formula, case, theory, remark, preferred charge state for a Fermi level at the valence band top of amorphous In2O3 [e], stable charge q with the Fermi energy at the amorphous In2O3 conduction-band edge [e]
Si on In's site near the interface of amorphous HfO2 on amorphous In2O3, 3.1 Å into the amorphous In2O3 from interface 1, TASK, one site in one model; shallow levels aren't counted; includes a wider rearrangement of the stack, 3, 1